Computed values

When the aqueous cleavage of the Zr-O bond of ZrF3-OZr(OH)3 (a cluster model of ZrO2) by OH⁻ (3 further explicit waters, etchant at 1 mol/L, hydrolysis) is calculated with LC-ωPBE-D3(BJ)/SMD//B3LYP-D4 (remark: this method missed its lab check; includes the metal's uptake of water; the metal may hold too few waters; forms with a further bridge, which can be much lower, were left out), the reactant-complex free energy at 25 °C, referenced to the free reactants is -127.8 kJ mol⁻¹, the relative Gibbs free energy of the Zr–O cleavage TS at 25 °C (separated reactants = 0) is -68.1 kJ mol⁻¹ and the Gibbs free energy of the product complex relative to the separated reactants at 25 °C is -113.3 kJ mol⁻¹.